Simulation summary

DFT-PBEsol run on ordered W0.75Mo0.25(100) (I4/mmm, #139), d_slab = 8.9 Å finished: vacuum work function = 4.86 eV
r2SCAN+SOC run on BaPdP (I41md), (100) surface, 8.7 Å film finished: vacuum work function = 2.67 eV
optPBE-vdW run on Rh5Pd(110) (P4/mmm, #123), d_slab = 7.6 Å finished: vacuum work function = 5.32 eV
WC run on Pd2Au3In8(100) (Cmmm, #65), d_slab = 9.2 Å finished: vacuum work function = 4.14 eV
HISS run on La2Y4Sn3O2(101) (I4/mmm, #139), d_slab = 13.7 Å finished: vacuum work function = 2.68 eV
MS-PBEl run on LaYAgAl(110) (F-43m, #216), d_slab = 10.4 Å finished: vacuum work function = 3.04 eV
DFT (LDA) run on Mg5Sb(100) (Cmmm, #65), d_slab = 8.9 Å finished: vacuum work function = 3.46 eV
BLYP run on Sc3Pd2Al3Si(10-10) (P-62m, #189), d_slab = 6.1 Å finished: vacuum work function = 3.24 eV
HISS run on Ca4Ga2N(101) (I4_1/amd, #141), d_slab = 9.3 Å finished: vacuum work function = 2.29 eV
r2SCAN+SOC run on Sc6RhAs2(10-10) (P-62m, #189), d_slab = 12.7 Å finished: vacuum work function = 2.95 eV
DFT-HSE06 run on Mg4Sc3Ag (P4/mmm), (110) surface, 4.9 Å film finished: vacuum work function = 3.63 eV
DFT-r2SCAN run on Ca2La3Ir2(110) (C2/m, #12), d_slab = 11.2 Å finished: vacuum work function = 2.71 eV
DFT-r2SCAN run on La2AgSn2(100) (P4/mbm, #127), d_slab = 15.2 Å finished: vacuum work function = 2.77 eV
DFT-HSE06 run on Hf4MnRh3(110) (P4/mmm, #123), d_slab = 11.4 Å finished: vacuum work function = 4.23 eV
HSEsol run on ordered Mg0.5Zn0.5Hf2(101) (P4/mmm, #123), d_slab = 12.2 Å finished: vacuum work function = 3.36 eV
DFT (LDA) run on Ga3SeS2, Pb_Ga (site 4 of 6) in a sheet, sublattice concentration 1/18 (remark: doubtful) finished: vacuum work function = 4.86 eV